- gas-phase reaction [Ti(CF3)4]2 → 2 Ti(CF3)4: a collision-limit estimate on r2SCAN-D4//PBE0-D3(BJ) (remark: not checked against measurements; the functionals disagree widely; a species has a lower, rearranged form) log10 of the upper limit to the high-pressure-limit rate constant (s⁻¹) at 200 °C 1.7, log10 of the upper limit to the high-pressure-limit rate constant (s⁻¹) at 300 °C 5.2, log10 of the upper limit to the high-pressure-limit rate constant (s⁻¹) at 400 °C 7.6
- gas-phase reaction [In(NHMe)3]2 → 2 In(NHMe)3: a collision-limit estimate on ωB97M-V//PBE0-D3(BJ) (remark: not checked against measurements) log10 of the upper limit to the high-pressure-limit rate constant (s⁻¹) at 200 °C -1.7, log10 of the upper limit to the high-pressure-limit rate constant (s⁻¹) at 300 °C 2.1, log10 of the upper limit to the high-pressure-limit rate constant (s⁻¹) at 400 °C 4.8
- the gas-phase reaction Si(SiMe3)Cl3 → SiCl3 + SiMe3: a collision-limit estimate on r2SCAN-D4//PBE0-D3(BJ) (remark: not checked against measurements) log10 of the upper limit to the high-pressure-limit rate constant (s⁻¹) at 200 °C -15.6, log10 of the upper limit to the high-pressure-limit rate constant (s⁻¹) at 300 °C -9.5, log10 of the upper limit to the high-pressure-limit rate constant (s⁻¹) at 400 °C -5.2
- the gas-phase reaction BCl2(OSiH3) → BCl(OSiH3) + Cl: a collision-limit estimate on ωB97M(2)//PBE0-D3(BJ) (remark: not checked against measurements) log10 of the upper limit to the high-pressure-limit rate constant (s⁻¹) at 200 °C -38.1, log10 of the upper limit to the high-pressure-limit rate constant (s⁻¹) at 300 °C -28.4, log10 of the upper limit to the high-pressure-limit rate constant (s⁻¹) at 400 °C -21.7
- gas-phase reaction SrBr2 → SrBr + Br: a collision-limit estimate on CCSD(T)//PBE0-D3(BJ) (remark: not checked against measurements) log10 of the upper limit to the high-pressure-limit rate constant (s⁻¹) at 200 °C -30.1, log10 of the upper limit to the high-pressure-limit rate constant (s⁻¹) at 300 °C -22.1, log10 of the upper limit to the high-pressure-limit rate constant (s⁻¹) at 400 °C -16.5
- the gas-phase reaction Sc(nPr)Cl2 → ScCl2 + nPr: a collision-limit estimate on ωB97M-V//PBE0-D3(BJ) (remark: not checked against measurements) log10 of the upper limit to the high-pressure-limit rate constant (s⁻¹) at 200 °C -11.2, log10 of the upper limit to the high-pressure-limit rate constant (s⁻¹) at 300 °C -5.8, log10 of the upper limit to the high-pressure-limit rate constant (s⁻¹) at 400 °C -2.0
- gas-phase reaction Zr(NCO)(OMe)3 → Zr(OMe)3 + NCO: a collision-limit estimate on PBE0-D3(BJ) (remark: not checked against measurements) log10 of the upper limit to the high-pressure-limit rate constant (s⁻¹) at 200 °C -35.7, log10 of the upper limit to the high-pressure-limit rate constant (s⁻¹) at 300 °C -26.0, log10 of the upper limit to the high-pressure-limit rate constant (s⁻¹) at 400 °C -19.2
- the gas-phase reaction Hf(NH2)3(NMe2) → Hf(NH2)3 + NMe2: a collision-limit estimate on ωB97M(2)//PBE0-D3(BJ) (remark: not checked against measurements; a structure keeps a stray imaginary mode) log10 of the upper limit to the high-pressure-limit rate constant (s⁻¹) at 200 °C -24.3, log10 of the upper limit to the high-pressure-limit rate constant (s⁻¹) at 300 °C -16.7, log10 of the upper limit to the high-pressure-limit rate constant (s⁻¹) at 400 °C -11.4
- the gas-phase reaction Be(OEt)2 → Be(OEt) + OEt: a collision-limit estimate on r2SCAN-D4//PBE0-D3(BJ) (remark: not checked against measurements) log10 of the upper limit to the high-pressure-limit rate constant (s⁻¹) at 200 °C -33.0, log10 of the upper limit to the high-pressure-limit rate constant (s⁻¹) at 300 °C -23.8, log10 of the upper limit to the high-pressure-limit rate constant (s⁻¹) at 400 °C -17.3
- gas-phase reaction SiMe3(OAc) → SiMe3 + OAc: a collision-limit estimate on ωB97M-V//PBE0-D3(BJ) (remark: not checked against measurements) log10 of the upper limit to the high-pressure-limit rate constant (s⁻¹) at 200 °C -38.4, log10 of the upper limit to the high-pressure-limit rate constant (s⁻¹) at 300 °C -28.3, log10 of the upper limit to the high-pressure-limit rate constant (s⁻¹) at 400 °C -21.2
- gas-phase reaction LaCl2(OtBu) → LaCl2 + OtBu: a collision-limit estimate on ωB97M-V//PBE0-D3(BJ) (remark: not checked against measurements) log10 of the upper limit to the high-pressure-limit rate constant (s⁻¹) at 200 °C -37.1, log10 of the upper limit to the high-pressure-limit rate constant (s⁻¹) at 300 °C -27.3, log10 of the upper limit to the high-pressure-limit rate constant (s⁻¹) at 400 °C -20.4
- gas-phase reaction WCl5 → WCl4 + Cl: a collision-limit estimate on CCSD(T)//PBE0-D3(BJ) (remark: not checked against measurements; spin-orbit coupling is treated only roughly) log10 of the upper limit to the high-pressure-limit rate constant (s⁻¹) at 200 °C -11.7, log10 of the upper limit to the high-pressure-limit rate constant (s⁻¹) at 300 °C -6.8, log10 of the upper limit to the high-pressure-limit rate constant (s⁻¹) at 400 °C -3.3
- gas-phase reaction [NiI2]2 → 2 NiI2: a collision-limit estimate on ωB97M(2)//PBE0-D3(BJ) (remark: not checked against measurements; a ground state's spin is unsure) log10 of the upper limit to the high-pressure-limit rate constant (s⁻¹) at 200 °C 1.0, log10 of the upper limit to the high-pressure-limit rate constant (s⁻¹) at 300 °C 4.0, log10 of the upper limit to the high-pressure-limit rate constant (s⁻¹) at 400 °C 6.0
- the gas-phase reaction GaH2(NH2) → GaH(NH2) + H: a collision-limit estimate on CCSD(T)//PBE0-D3(BJ) (remark: not checked against measurements) log10 of the upper limit to the high-pressure-limit rate constant (s⁻¹) at 200 °C -21.2, log10 of the upper limit to the high-pressure-limit rate constant (s⁻¹) at 300 °C -14.5, log10 of the upper limit to the high-pressure-limit rate constant (s⁻¹) at 400 °C -9.8
- gas-phase reaction BBr → B + Br: a collision-limit estimate on PBE0-D3(BJ) (remark: not checked against measurements) log10 of the upper limit to the high-pressure-limit rate constant (s⁻¹) at 200 °C -31.7, log10 of the upper limit to the high-pressure-limit rate constant (s⁻¹) at 300 °C -23.5, log10 of the upper limit to the high-pressure-limit rate constant (s⁻¹) at 400 °C -17.7
- gas-phase reaction As(NH2)3 → As(NH2)2 + NH2: a collision-limit estimate on ωB97M-V//PBE0-D3(BJ) (remark: not checked against measurements) log10 of the upper limit to the high-pressure-limit rate constant (s⁻¹) at 200 °C -13.7, log10 of the upper limit to the high-pressure-limit rate constant (s⁻¹) at 300 °C -8.1, log10 of the upper limit to the high-pressure-limit rate constant (s⁻¹) at 400 °C -4.1
- gas-phase reaction [ZnMe(SH)]2 → 2 ZnMe(SH): a collision-limit estimate on ωB97M-V//PBE0-D3(BJ) (remark: not checked against measurements) log10 of the upper limit to the high-pressure-limit rate constant (s⁻¹) at 200 °C 10.2, log10 of the upper limit to the high-pressure-limit rate constant (s⁻¹) at 300 °C 11.6, log10 of the upper limit to the high-pressure-limit rate constant (s⁻¹) at 400 °C 12.6
- gas-phase reaction Cu(hfac)2(OH2) → Cu(hfac)2 + H2O, hfac: hexafluoroacetylacetonato: a collision-limit estimate on PBE0-D3(BJ) (remark: not checked against measurements; at the collision or kT/h limit) log10 of the upper limit to the high-pressure-limit rate constant (s⁻¹) at 400 °C 13.1
- gas-phase reaction [AlH2Br]2 → 2 AlH2Br: a collision-limit estimate on PBE0-D3(BJ) (remark: not checked against measurements) log10 of the upper limit to the high-pressure-limit rate constant (s⁻¹) at 200 °C 2.8, log10 of the upper limit to the high-pressure-limit rate constant (s⁻¹) at 300 °C 5.4, log10 of the upper limit to the high-pressure-limit rate constant (s⁻¹) at 400 °C 7.1
- the gas-phase reaction AsMe2(SiH3) → AsMe2 + SiH3: a collision-limit estimate on CCSD(T)//PBE0-D3(BJ) (remark: not checked against measurements) log10 of the upper limit to the high-pressure-limit rate constant (s⁻¹) at 200 °C -10.9, log10 of the upper limit to the high-pressure-limit rate constant (s⁻¹) at 300 °C -5.8, log10 of the upper limit to the high-pressure-limit rate constant (s⁻¹) at 400 °C -2.3
- gas-phase reaction MgCp(CF3) → MgCp + CF3: a collision-limit estimate on ωB97M-V//PBE0-D3(BJ) (remark: not checked against measurements) log10 of the upper limit to the high-pressure-limit rate constant (s⁻¹) at 200 °C -16.1, log10 of the upper limit to the high-pressure-limit rate constant (s⁻¹) at 300 °C -10.3, log10 of the upper limit to the high-pressure-limit rate constant (s⁻¹) at 400 °C -6.1
- gas-phase reaction TeMe → Te + Me: a collision-limit estimate on ωB97M-V//PBE0-D3(BJ) (remark: not checked against measurements; spin-orbit coupling is treated only roughly) log10 of the upper limit to the high-pressure-limit rate constant (s⁻¹) at 200 °C -9.1, log10 of the upper limit to the high-pressure-limit rate constant (s⁻¹) at 300 °C -4.7, log10 of the upper limit to the high-pressure-limit rate constant (s⁻¹) at 400 °C -1.7
- gas-phase reaction AsF3 → AsF2 + F: a collision-limit estimate on ωB97M(2)//PBE0-D3(BJ) (remark: not checked against measurements) log10 of the upper limit to the high-pressure-limit rate constant (s⁻¹) at 200 °C -36.0, log10 of the upper limit to the high-pressure-limit rate constant (s⁻¹) at 300 °C -26.7, log10 of the upper limit to the high-pressure-limit rate constant (s⁻¹) at 400 °C -20.2
- gas-phase reaction InH2(CF3) → InH2 + CF3: a collision-limit estimate on r2SCAN-D4//PBE0-D3(BJ) (remark: not checked against measurements) log10 of the upper limit to the high-pressure-limit rate constant (s⁻¹) at 200 °C -9.3, log10 of the upper limit to the high-pressure-limit rate constant (s⁻¹) at 300 °C -4.7, log10 of the upper limit to the high-pressure-limit rate constant (s⁻¹) at 400 °C -1.5
- gas-phase reaction Sn(NH2)3(NMe2) → Sn(NH2)2(NMe2) + NH2: a collision-limit estimate on CCSD(T)//PBE0-D3(BJ) (remark: not checked against measurements) log10 of the upper limit to the high-pressure-limit rate constant (s⁻¹) at 200 °C -14.7, log10 of the upper limit to the high-pressure-limit rate constant (s⁻¹) at 300 °C -8.9, log10 of the upper limit to the high-pressure-limit rate constant (s⁻¹) at 400 °C -4.8
- gas-phase reaction ZrCl2(NMe2)2 → ZrCl2(NMe2) + NMe2: a collision-limit estimate on ωB97M-V//PBE0-D3(BJ) (remark: not checked against measurements) log10 of the upper limit to the high-pressure-limit rate constant (s⁻¹) at 200 °C -21.4, log10 of the upper limit to the high-pressure-limit rate constant (s⁻¹) at 300 °C -14.3, log10 of the upper limit to the high-pressure-limit rate constant (s⁻¹) at 400 °C -9.4
- gas-phase reaction [PbI2]2 → 2 PbI2: a collision-limit estimate on CCSD(T)//PBE0-D3(BJ) (remark: not checked against measurements) log10 of the upper limit to the high-pressure-limit rate constant (s⁻¹) at 200 °C 6.4, log10 of the upper limit to the high-pressure-limit rate constant (s⁻¹) at 300 °C 8.8, log10 of the upper limit to the high-pressure-limit rate constant (s⁻¹) at 400 °C 10.4
- gas-phase reaction Te(CF3)Cl → TeCl + CF3: a collision-limit estimate on ωB97M(2)//PBE0-D3(BJ) (remark: not checked against measurements; spin-orbit coupling is treated only roughly) log10 of the upper limit to the high-pressure-limit rate constant (s⁻¹) at 200 °C -4.6, log10 of the upper limit to the high-pressure-limit rate constant (s⁻¹) at 300 °C -0.6, log10 of the upper limit to the high-pressure-limit rate constant (s⁻¹) at 400 °C 2.1
- gas-phase reaction GaMe(OMe)2 → Ga(OMe)2 + Me: a collision-limit estimate on r2SCAN-D4//PBE0-D3(BJ) (remark: not checked against measurements) log10 of the upper limit to the high-pressure-limit rate constant (s⁻¹) at 200 °C -13.9, log10 of the upper limit to the high-pressure-limit rate constant (s⁻¹) at 300 °C -8.3, log10 of the upper limit to the high-pressure-limit rate constant (s⁻¹) at 400 °C -4.4
- gas-phase reaction InMe2Cl → InMeCl + Me: a collision-limit estimate on ωB97M-V//PBE0-D3(BJ) (remark: not checked against measurements) log10 of the upper limit to the high-pressure-limit rate constant (s⁻¹) at 200 °C -11.1, log10 of the upper limit to the high-pressure-limit rate constant (s⁻¹) at 300 °C -6.0, log10 of the upper limit to the high-pressure-limit rate constant (s⁻¹) at 400 °C -2.3
- gas-phase reaction AlH2(OEt) → AlH2 + OEt: a collision-limit estimate on CCSD(T)//PBE0-D3(BJ) (remark: not checked against measurements) log10 of the upper limit to the high-pressure-limit rate constant (s⁻¹) at 200 °C -35.4, log10 of the upper limit to the high-pressure-limit rate constant (s⁻¹) at 300 °C -26.0, log10 of the upper limit to the high-pressure-limit rate constant (s⁻¹) at 400 °C -19.4
- gas-phase reaction SnH2(AsH3) → SnH2 + AsH3: a collision-limit estimate on ωB97M-V//PBE0-D3(BJ) (remark: not checked against measurements) log10 of the upper limit to the high-pressure-limit rate constant (s⁻¹) at 200 °C 10.8, log10 of the upper limit to the high-pressure-limit rate constant (s⁻¹) at 300 °C 11.7, log10 of the upper limit to the high-pressure-limit rate constant (s⁻¹) at 400 °C 12.3